Calculated properties

Formula	Space group	System	Functional	Remark	Result
TMS-functionalized α-cristobalite SiO2(101) with 2.4 O-TMS and 2.4 OH per nm²	-	C atom (in C6H10; bonded to 2 C, and to C of the surface) of reacted 3-hexyne (turned into C7H13 (with CH3 from the slab, on Si)), coverage 0.61 per nm²	r2SCAN on r2SCAN+rVV10 geometries	one of several forms of this termination; other products may be lower	ground-state QTAIM charge of C -0.09 e; Bader charge on C in the core-hole state, including the charge of the hole -1.16 e; change in adsorbate Bader electron population from the ground state to the core-hole state (overestimates electron transfer) 0.69
face-centred cubic copper (111) with a thin melt-quenched SiOCH cap layer	-	layer of 62 atoms per nm², mean of 2 samples, 89 Å² surface cell	r²SCAN	not checked against measurements; a learned potential made the layer	k∥-conserving fraction of electron reflection 0.11; fraction of electron reflection that is interband 0.00
gas-phase dissociation GaMe2(nPr)⁻ → GaMe(nPr)⁻ + CH3	-	-	ωB97M-V//ωB97X-D3(BJ)	not checked against measurements; the ion is at best metastable	energy change on dissociation at 0 K 2.06 eV
cluster of 2 Mo atoms on W(110)	-	lowest form found, unreacted with the surface	r2SCAN+rVV10	this method missed its lab check	cluster binding energy per atom vs. separated adatoms on the surface (positive = bound) 0.07 eV; energy required to detach a single atom from the cluster onto the bare surface as an isolated adatom 0.15 eV; formation energy per atom relative to the bulk metal 0.67 eV; Eb = (E_slab + n E_atom − E_cluster/slab)/n 5.32 eV
InGaZnO4 (amorphous, low density, 5.53 g/cm³)	-	Ga atom (bonded to 4 O at 1.82 to 1.87 Å) (the 2nd highest in coupling of 3 such), defect-free, quenched sample 1	r²SCAN	such values missed their lab check; a learned potential made the glass	⁷¹Ga QCC (C_Q) 12.8 MHz; EFG tensor asymmetry 0.65
gaseous Ru(PhEt)(chd)	-	name: (1,3-cyclohexadiene)(ethylbenzene)ruthenium	PBE0-D3(BJ)//ωB97X-D3(BJ)	not checked against measurements	vertical ionisation energy (VIE) 6.65 eV; IP_ad 6.08 eV
diamond cubic Si	-	Va_{Si}-Va_{Si}, net spin 1 μB at charge -1 and 0 μB at charge -2	HSE06	the spin is unsure; may be a broken-symmetry spin state	double acceptor level (1-/2-) above Ev 0.96 eV; double acceptor level (1-/2-) below Ec 0.18 eV
Cu2O(100) with 5.6 bridging OH per nm² (a model of copper's native oxide)	-	reaction OH* + BuSH → SBu* + H2O (BuSH = butanethiol), 1.43 nm² cell	r2SCAN+rVV10	not checked against measurements; the gaseous product is hardly bound there	reaction energy to the adsorbed products, relative to the separated reactants -0.81 eV
freestanding (011)-oriented HfO2 thin film 12 cation layers thick, cut from the ferroelectric orthorhombic Pca2_1 phase	-	polar axis c, bare	one-shot HSE06 on r2SCAN+rVV10 orbitals and geometries	not checked against measurements; it may have no barrier to the lower form; only metastable; the k-mesh can miss a band edge	χ (bulk CBM, P⁺ surface) -0.32 eV; depth of the bulk conduction band minimum below the vacuum level of the negative polar face 2.70 eV
unsupported (100) nanosheet comprising 8 cationic layers of m-ZrO2 (P21/c)	-	bare	one-shot HSE06 on r2SCAN+rVV10 orbitals and geometries	this method missed its lab check; the k-mesh can miss a band edge	ionization energy (IE) from the bulk VBM to the mean vacuum level of the two faces 8.50 eV
dissociative electron ionisation of an isolated GaHBr molecule into GaH⁺, atomic bromine and 2 outgoing electrons	-	-	ωB97M-V//ωB97X-D3(BJ)	not checked against measurements	thermodynamic threshold energy at 0 K 10.68 eV
HCN* → CH* + N* on Ru(0001) precovered with 5.9 N/nm²	-	1.02 nm² cell	rev-vdW-DF2	this method missed its lab check on clean surfaces' barriers; the barrier may be too high, as the path starts above the reactants' lowest state	activation barrier relative to the adsorbed reactant 1.17 eV; reverse activation energy relative to the separately adsorbed products 1.48 eV; transition-state energy relative to that on the clean surface, both referenced to the gas phase 1.36 eV
zinc-blende GaAs	#216	Va_{Ga}-Va_{As}, charge -1, spin 1/2, about Cs symmetry, nucleus: Ga with 3 As at 2.47 Å, with the most spin	DD-PBE0 on HSE06 geometries	this charge is never the stable one; the isotropic part lacks core polarization	⁶⁹Ga isotropic hyperfine coupling 956 MHz; anisotropic part (A∥ − a_iso)/2 of the ⁶⁹Ga hyperfine interaction 69.0 MHz
gaseous YH(vinyl)2	-	name: hydridodivinylyttrium	binary-encounter-Bethe (BEB) theory on Hartree-Fock orbitals with an ωB97M-V threshold	not checked against measurements; Hartree-Fock's electronic state may differ from DFT's	peak value of the total electron ionisation cross-section Q_ion 14.8 Å²; incident electron energy at maximum ionization cross section 68 eV
MoCpN(CO) adsorbed on Mo(110)	-	-	rev-vdW-DF2	this method missed its lab check	formation energy with Mo(s), CH4(g), H2O(g), NH3(g) and H2(g) as reference species 3.42 eV
antipolar o-HfO2 (Pbca) doped with 6.25 cat.% Nb and with N on 3.12% of the anion sites	-	stress-free, one quasi-random Hf30Nb2O62N2 cell	LDA	not checked against measurements	energy referenced to the polar Pca21 structure -16.7 meV per formula unit
amorphous oxide of Ga and Zn in the atomic ratio 1:1	-	Zn atom (bonded to 5 O; to 4 O without the defect; 2.49 Å from the defect) at interstitial H (charge +1; as a hydroxyl; nearest metals Ga at 2.2 Å, Zn at 2.4 Å, Zn at 2.5 Å, Zn at 2.6 Å and Ga at 2.7 Å)	HSE06 on r2SCAN geometries	such values missed their lab check; a learned potential made the glass	⁶⁷Zn NMR quadrupolar coupling parameter C_Q -23.0 MHz
loss of one H atom from adsorbed Ti(NH2)I3 to the N/Ti-terminated TiN(100) surface, leaving Ti(NH)I3* and H*	-	-	harmonic transition-state theory on rev-vdW-DF2	this method missed its lab check on barriers	log10 k_fwd (s⁻¹) at 200 °C 0.9; log10 k_fwd (s⁻¹) at 300 °C 3.0; log10 k_fwd (s⁻¹) at 400 °C 4.5; log10 kb (s⁻¹ per site, unit coverages) at 300 °C 7.7
dipolar dissociation (DD) channel e⁻ + CHBr3 → Br⁻ + [CHBr2]⁺ + e⁻ (gas phase)	-	-	r2SCAN-D4//ωB97X-D3(BJ)	not checked against measurements	thermodynamic threshold energy at 0 K 7.19 eV
reaction of Si(OSiH3)3–OSiH3 (model compound for SiO2) with HF and the H3O⁺ ion that cleaves the Si–O linkage in water	-	3 further explicit waters, etchant at 1 mol/L, its parts already together, associative path	r2SCAN-D4/SMD//B3LYP-D4	this method missed its lab check; in ωB97M-V/SMD it lies below a neighboring minimum, so is no barrier from that side	free energy of the hydrogen-transfer transition state TS2 with respect to the isolated reactants at 25 °C 64.4 kJ mol⁻¹; relative Gibbs energy of TS3 (Si-O scission, 25 °C, separated reactants = 0) 63.2 kJ mol⁻¹
MoP	#187	unsupported 0.84-nm-thick nanosheet with (10-10) faces, made, 6 atomic layers, unlike faces with the top one P-terminated, with 9.7 N atoms/nm² adsorbed in an ordered layer on the top face, 300 K, current along [0001]	PBEsol on rescaled r2SCAN geometries	not checked against measurements	ballistic conductance per unit width at E − EF = -0.2 eV 7.03 G₀/nm; ballistic conductance per unit width at E − EF = -0.1 eV 6.41 G₀/nm; ballistic conductance per unit width at E − EF = +0.1 eV 7.37 G₀/nm; ballistic conductance per unit width at E − EF = +0.2 eV 8.23 G₀/nm
a free-standing (11-20) film of 10 cation layers cut from wurtzite (P63mc) AlN	-	with 1 HF taken up on each face per 27 Å² cell	r2SCAN+rVV10	the same calculation in HSE06 missed its lab check; sensitive to the arrangement of H; the k-mesh can miss a band edge	ionization energy (IE) from the bulk VBM to the mean vacuum level of the two faces 7.31 eV
F + As system (two neutral atoms in free space)	-	lowest electronic state found, head-on collision, by centre-of-mass energy	scalar-relativistic PBE0	not checked against measurements	distance of closest approach r0 at E = 1000 eV 0.4192 angstrom; distance of closest approach r0 at E = 3000 eV 0.2735 angstrom
AlH2F adsorbed on Al-terminated Al3Ti(110)	-	-	detailed balance with unit sticking on RPBE//rev-vdW-DF2	the same calculation in rev-vdW-DF2 missed its lab check on binding energies	log10(kd/s⁻¹) for desorption at 200 °C 3.0; log10(kd/s⁻¹) for desorption at 300 °C 5.4; log10(kd/s⁻¹) for desorption at 400 °C 7.1
gas-phase reaction AlH(CH3)2 + HI → Al(CH3)2I + H2	-	-	ωB97X-D3(BJ)	-	Al-I distance (new bond, first product) 2.47 angstrom; Mayer bond order of the new Al-I bond in the first product 1.13; Hirshfeld charge q(Al) in the first product 0.53 e; length of the new H-H bond in the second product 0.76 angstrom; Mayer bond order between the two newly bonded H atoms of the second product 1.00
As_Ni substitutional defect 0.7 Å beneath the Ni-terminated (100) surface of δ-Ni2Si	-	axes b < a < c, As relaxes off the site	RPBE on rescaled rev-vdW-DF2 geometries	the same calculation in rev-vdW-DF2 missed its lab check on pure metals; the clean slab may be magnetic	substitutional formation energy E_f (μ_As from gaseous AsH3 minus 3/2 H2, μ_Ni from ferromagnetic solid Ni) -0.14 eV
V_O containing one H in amorphous In_3Ga_1Zn_2O_x	-	-	HSE06	a learned potential made the glass; not checked against measurements; in r2SCAN it would probably ionise first at some sites	inter-site standard deviation of the lowest single-step barrier, metal-bound H to hydroxyl, charge +1 0.44 eV; σ of the lowest single-hop Em over sites (H transfer from metal to metal, charge +1) 0.46 eV
gas-phase ligand exchange between TiF4 and BCl3 to form TiClF3 and BCl2F	-	-	transition-state theory with Eckart tunneling on CCSD(T)//ωB97X-D3(BJ)	not checked against measurements; part of the path wasn't followed, so the barrier may be higher; its basis overbinds saddles with such heavy atoms, so the barrier is probably too low	base-10 logarithm of the limiting high-pressure rate constant k∞ in cm³ molecule⁻¹ s⁻¹ at 100 °C -15.9; base-10 logarithm of the limiting high-pressure rate constant k∞ in cm³ molecule⁻¹ s⁻¹ at 200 °C -15.4; base-10 logarithm of the limiting high-pressure rate constant k∞ in cm³ molecule⁻¹ s⁻¹ at 300 °C -15.0; base-10 logarithm of the limiting high-pressure rate constant k∞ in cm³ molecule⁻¹ s⁻¹ at 400 °C -14.8
gaseous Cu(acac)(NCMe)⁺	-	cation of: (acetonitrile)(acetylacetonato)copper	ωB97M-V//ωB97X-D3(BJ)	-	GS spin multiplicity 2
C vacancy close to the SiO2/4H-SiC interface, SiO2 covering both polar faces of the 4H-SiC	-	1.3 Å into the 4H-SiC from interface 1, the Si face, (0001), of 4H-SiC against SiO2, at a site bonded to 4 Si	HSE06	one site in one model; the defect moves or rebonds away from this site	total spin moment in charge state +2 0.00 μ_B; R_min(Si-Si) across the vacancy (charge +2) 3.20 angstrom
bare θ-TaN(0001), ending in Ta	-	-	r2SCAN on r2SCAN+rVV10 geometries	-	work function 5.14 eV
a-Si3N4 with 4.3 NH2/nm² and 4.3 NH/nm²	-	Cl atom (bonded to Cl, and to N of the surface) of intact adsorbed Cl2, coverage 0.86 per nm²	r2SCAN ΔSCF on r2SCAN+rVV10 geometries	not checked against measurements; one small patch, and a learned potential made the glass; the surface is metastable, as it has a lower form; less sure, as electrons probably drifted into a level that the hole pulls down	chemical shift ΔEb of the chlorine 2p3/2 binding energy relative to chlorine bonded to chlorine in Cl2 vapour -4.25 eV; final-state relaxation contribution to the Cl 2p3/2 chemical shift referenced to Cl bonded to Cl in the free Cl2 molecule -2.44 eV